NbVC (space group Pnma), (010) surface, 8.9 Å film by PBEsol => mean density of states in a window of roughly ±0.2 eV centred on EF 0.589 states/eV per atom
AuIn4Rh, (101)-oriented slab, around 7 Å thick, {111} surface in the parent cubic setting, substitutional Tl on the outermost In sites by v2-sregTM (remark: doubtful) => mean density of states in a window of roughly ±0.2 eV centred on EF 0.539 states/eV per atom
cubic AgNi4S8(001) slab (space group F-43m), 14.4 Å thick by r2SCAN => mean density of states in a window of roughly ±0.2 eV centred on EF 0.409 states/eV per atom
hexagonal CoGaY (space group P-62m) by HSE06 => mean density of states in a window of roughly ±0.2 eV centred on EF 0.560 states/eV per atom
monoclinic CSi7(100) slab (space group C2/m), 11.2 Å thick by MS-B86bl => mean density of states in a window of roughly ±0.2 eV centred on EF 0.331 states/eV per atom
RuRh2Pt (space group P4mm), (110) surface, 7.6 Å film by r2SCAN => mean density of states in a window of roughly ±0.2 eV centred on EF 1.467 states/eV per atom
C40 Ge2Nb(0001) slab, 6.8 Å thick by PBEsol => mean density of states in a window of roughly ±0.2 eV centred on EF 1.040 states/eV per atom
Mn3Sb, (111) film, about 9 Å thick, with Fe for the outermost Mn by PBEsol => mean density of states in a window of roughly ±0.2 eV centred on EF 0.722 states/eV per atom, spin polarisation in the vicinity of the Fermi level 1.79 %, highest spin magnetic moment among all atomic sites 2.330 μ_B
SrPdSb, (11-20) film, about 9 Å thick (on the ordered crystal's own axes), with As for the outermost Sb by PBEsol => mean density of states in a window of roughly ±0.2 eV centred on EF 0.787 states/eV per atom
tetragonal Al5Rh4Ti(110) slab (space group P4/mmm), 4.2 Å thick by HISS => mean density of states in a window of roughly ±0.2 eV centred on EF 0.425 states/eV per atom
tetragonal As3Ca4La2O2(101) slab (space group I4/mmm), 8.9 Å thick by r2SCAN => mean density of states in a window of roughly ±0.2 eV centred on EF 0.496 states/eV per atom
tetragonal ordered Hf0.5Zr0.5Ag (space group P4mm) by r2SCAN => mean density of states in a window of roughly ±0.2 eV centred on EF 0.529 states/eV per atom, average Fermi velocity 4.725 10⁵ m/s
hexagonal CaCuSn (space group P-62m) by r²SCAN+D3(BJ) => mean density of states in a window of roughly ±0.2 eV centred on EF 0.388 states/eV per atom
rhombohedral C4MoTi3(11-20) slab (space group R-3m), 6.1 Å thick by PBEsol => mean density of states in a window of roughly ±0.2 eV centred on EF 0.441 states/eV per atom
monoclinic S2Zr5(001) slab (space group C2/c), 6.4 Å thick by HSE06 => mean density of states in a window of roughly ±0.2 eV centred on EF 0.528 states/eV per atom
tetragonal BNi(110) slab (space group I41/amd), 4.1 Å thick by HSEsol => mean density of states in a window of roughly ±0.2 eV centred on EF 0.216 states/eV per atom